DFT results

Within PET-OMat-S (machine-learned potential), a neutral V_{Si} center (site 1 of 11) in GeSi11 in Cm, monoclinic (36-atom host supercell, Ge-rich regime) is found to have a formation energy of 3.7 eV.

A neutral Ba vacancy in Ba2SrTi3O9 in Pmm2 (30-atom cell, from the pure elements) was studied in PBE (remark: doubtful), where its formation energy equals 8.4 eV.

A neutral Si-on-Mn antisite (next to 8 Mn) in Mn3Si in Fm-3m (32-atom cell, Mn-rich) was studied in PBE (remark: doubtful), where its formation energy equals 1.3 eV.

Within PBE, a neutral V_{Mo} center (site 1 of 3) in TiMo7N8 in P3m1, trigonal (32-atom supercell, referenced to the pure elements) is found to have a formation energy of 1.2 eV.

A neutral S_{i} center in WSSe in P-6m2, hexagonal (24-atom supercell, referenced to the pure elements) was studied in PBEsol (remark: doubtful: it includes the strain energy of another functional's geometry), where its formation energy equals 2.7 eV.

A neutral Hg vacancy (site 1 of 3) in CdHg5Te6 in P1 (24-atom cell, from the pure elements) was studied in PBEsol, where its formation energy equals 1.4 eV.

A neutral V_{Al} center (next to 8 Al and 4 Ir) in IrAgCuAl9 in P4mm, tetragonal (24-atom supercell, referenced to the pure elements) was studied in PBEsol, where its formation energy equals 0.3 eV.

Within PET-OMat-S+D3(BJ) (machine-learned potential), a neutral V_{Si} center (site 5 of 7) in ordered Sn0.125Si0.875C in Pm, monoclinic (32-atom supercell, referenced to the pure elements) is found to have a formation energy of 6.5 eV.

A neutral H_{i} center in ordered Ta0.5Nb0.5Co3 in P-6m2, hexagonal (24-atom supercell, referenced to the pure elements) was studied in PBEsol, where its formation energy equals -0.3 eV.

A neutral Si_{Ge} center (site 1 of 2) in Si2CGe in R3m, rhombohedral (32-atom supercell, referenced to the pure elements) was studied in LDA (remark: doubtful: it includes the strain energy of another functional's geometry), where its formation energy equals -0.2 eV.

A neutral In_{Se} center (site 2 of 2) in γ-InSe in R3m, rhombohedral (28-atom host supercell, In-rich regime) was studied in PET-MAD-S 1.6+D3(BJ) (machine-learned potential), where its formation energy equals 1.7 eV.

A neutral O vacancy (next to 1 W) in WO3 in P4/nmm (32-atom cell, O-rich) was studied in RPBE (remark: doubtful: it includes the strain energy of another functional's geometry), where its formation energy equals 3.2 eV.

A neutral V_{Sn} center in ordered Sn0.2Si0.8C in P3m1, trigonal (40-atom supercell, referenced to the pure elements) was studied in RPBE (remark: doubtful: it includes the strain energy of another functional's geometry), where its formation energy equals 2.7 eV.

Within PBE, a neutral V_{N} center (next to 3 Ta and 3 W) in TaW2N3 in P-6m2, hexagonal (24-atom supercell, referenced to the pure elements) is found to have a formation energy of 1.4 eV.

A neutral In_{i} center in ScCu3In2O6 in C2/m, monoclinic (36-atom supercell, referenced to the pure elements) was studied in LDA (remark: doubtful: it includes the strain energy of another functional's geometry), where its formation energy equals 2.0 eV.

A neutral V_{Se} center in MoSSe in P-6m2, hexagonal (24-atom supercell, referenced to the pure elements) was studied in optB88-vdW (remark: doubtful: it includes the strain energy of another functional's geometry), where its formation energy equals 2.5 eV.

Within PBEsol, a neutral F_{i} center in RbKRhF6 in F-43m, cubic (36-atom supercell, referenced to the pure elements) is found to have a formation energy of 0.5 eV.

A neutral N_{P} center (site 1 of 2) in Al6P5N in P31m, trigonal (36-atom supercell, referenced to the pure elements) was studied in PBEsol (remark: doubtful: it includes the strain energy of another functional's geometry), where its formation energy equals -0.5 eV.

Within PBEsol, a neutral V_{Rb} center in RbAgF3 in Pm-3m, cubic (35-atom supercell, referenced to the pure elements) (remark: doubtful: it includes the strain energy of another functional's geometry) is found to have a formation energy of 5.2 eV.

Within PBE+D3(BJ), a neutral V_{S} center (site 2 of 8) in HfSn3S8 in P1, triclinic (24-atom supercell, referenced to the pure elements) is found to have a formation energy of 1.8 eV.

Within SevenNet-l3i5 (machine-learned potential), a neutral Au_{Ga} center in Au2InGa2 in P6_3/mmc, hexagonal (30-atom supercell, referenced to the pure elements) is found to have a formation energy of 0.4 eV.

Within PBEsol, a neutral V_{Al} center (site 5 of 5) in Ti2NbAl9 in C2/m, monoclinic (36-atom supercell, referenced to the pure elements) is found to have a formation energy of 2.8 eV.

A neutral V_{N} center (next to 3 Ga and 3 Sc) in ordered Sc0.5Ga0.5N in Imma, orthorhombic (32-atom supercell, referenced to the pure elements) was studied in LDA (remark: doubtful: it includes the strain energy of another functional's geometry), where its formation energy equals 2.8 eV.

Within PBE, a neutral N_{i} center in ordered In0.5Al0.5N in P3m1, trigonal (+1.5% biaxial strain in the (0001) plane of the ordered structure, 36-atom supercell, referenced to the pure elements) is found to have a formation energy of 2.8 eV.